Calculated properties

Co2Pd2PtMn4 [C2/m] by TM (remark: doubtful: it includes the strain energy of another functional's geometry) -> alloy formation enthalpy from the C2/m parent compounds Co2Pd3Mn4 and Co2Pt3Mn4 -5.101 meV atom⁻¹